Formula  Symmetry  Case  Theory  Remark  Result
hexagonal β-copper thiocyanate  -  Cl at the S position  r2SCAN with HSE06 band edges  -  number of singly occupied orbitals in the 0 charge state 1; number of singly occupied orbitals in the -1 charge state 0.00
In₇GaO₁₂ (indium gallium oxide)  #15  F at the O position, site 8f at 0.13 0.37 0.04, in the growth that favours it most  r2SCAN with HSE06 band edges  Its formation energy is below zero at every Fermi level, so either the crystal takes up this defect in bulk, or a competing phase that would limit it isn't listed  defect formation energy with E_F halfway between the VBM and CBM -1.61 eV
Ba₂MnB₆O₁₂  #148  -  r2SCAN+U  -  ΔE_f -2.85 eV/atom
Ba₂YMoO₆ (barium yttrium molybdenum oxide)  #2  neutral missing O atom, site 2i at 0.24 0.72 1.0, O-rich  r2SCAN+U  -  net moment change 2 μ_B